crystal; space group; case; method; direction-averaged surface stress (tensile positive) [N/m]
Ca2HfS4; Cmmm; (110) slab, top layer a half-occupied layer of Ca, then S; DFT-r2SCAN; -0.1
YPt2Si; Pnma; (101) slab, top layer Y, then Y and Pt2Si; DFT-r2SCAN; 0.7
lead zirconate; Amm2; (100) slab, top layer a half-occupied layer of PbO, then ZrO2; DFT-r2SCAN; 1.4
Cr3Si-type Nb3Sb; -; (211) slab, top layer Nb, then NbSb; DFT-r2SCAN; 1.7
Ba3Au4In4; Immm; (011) slab, top layer Ba, then In and Au; DFT-r2SCAN; 0.8
vanadium dioxide(M1); P2_1/c; (010) slab, top layer O, then V; DFT-r2SCAN; -0.3
tantalum hemicarbide; Pnma; (100) slab, top layer Ta, then C; DFT-r2SCAN; 2.3
Mg5ZrPd6; Immm; (001) slab, top layer Mg2Pd2, then MgZrPd2; DFT-r2SCAN; 1.2
YIrSi; Pnma; (101) slab, top layer Y2Si, then Ir; DFT-r2SCAN; 1.4
VCoSi; Pnma; (101) slab, top layer VSi, then V; DFT-r2SCAN; 0.0
CrThS3; Pnma; (100) slab, top layer 2 S, then Th and S; DFT-r2SCAN; 0.7
B-vanadium pentoxide; C2/c; (100) slab, top layer O, then V; DFT-r2SCAN; -3.0